## AlCu3 (Pmmn), freestanding 1.26-nm-thick (100)-oriented thin film, 6 atomic layers, a and b labelled so that a is the shorter
RPBE on rescaled r2SCAN geometries results
remark: this method missed its lab check on elements' work functions
work function Φ: 4.63 eV

## substitutional Cu at the Al site of the Σ5 (210)[001] symmetric tilt grain boundary in CsCl-type RuAl, solute coverage of one atom per 1.19 nm²
RPBE results
remark: not checked against measurements
min E_seg vs. substitutional solute in bulk RuAl (E_seg < 0: segregation favored): -0.54 eV

## non-crystalline In–Ga–Zn oxide with [In]:[Ga]:[Zn] = 4:1:1, nearest metal to an H on metal at an O vacancy holding two H (charge +2)
LAK ΔSCF on r2SCAN geometries results
remark: not checked against measurements; a learned potential made the glass; without the cell's charged background, about 0.2 eV higher per unit of positive charge; some sites aren't minima in HSE06; some sites include a lasting rearrangement of the glass
In 3d binding energy minus its mean value in the defect-free film (averaged over 6 In sites): 0.21 eV
minimum In 3d core-level binding-energy shift over 6 In sites (relative to the In mean in the defect-free film): -0.02 eV
highest indium 3d binding-energy shift among the 6 sites occupied by indium, with that element's mean in the defect-free film taken as zero: 0.47 eV
In 3d core-level binding energy shift relative to the In average in the defect-free film, averaged over the 3 sites bonded to 4 O and 1 H: 0.29 eV
In 3d core-level binding energy shift relative to the In average in the defect-free film, averaged over the 3 sites bonded to 5 O and 1 H: 0.12 eV

## RhAl (Pm-3m), Mo migration by the vacancy mechanism, on Rh's site, paired with a vacancy of Rh
optB86b-vdW on r2SCAN geometries results
remark: not checked against measurements; activation energies built on it missed their lab check
activation energy for migration in three dimensions: 3.34 eV
peak energy of the highest impurity–vacancy exchange step, measured from the most strongly bound impurity–vacancy pair: 3.34 eV